{"formula": "GaIr2Mo", "sg": "P4/mmm", "xc": "PET-OMat-S (machine-learned potential)", "formation energy [eV/atom]": -0.4}
{"formula": "ScHBr2", "sg": "P63/mmc", "xc": "MS0", "remark": "doubtful: it includes the strain energy of another functional's geometry", "formation energy [eV/atom]": -1.5}